First-principles data

We ran r2SCAN on r2SCAN+rVV10 geometries on a C atom (in C4H11NSi; bonded to 3 H and C) of reacted SiH3(NEt2) (split into C4H11NSi (on Mo) and 2 × H (on Mo)) on bare Mo(110) (coverage 0.89 per nm²) (remark: other products may be lower; the hole is probably overscreened in this small cell; a charge-transfer final state, so the main line may lie higher) and found that its atoms-in-molecules (AIM) charge on C with the core vacancy present and its charge counted is -1.10 e and its core-hole-induced increase in the adsorbate's Bader electron count (overestimates CT) is 0.59.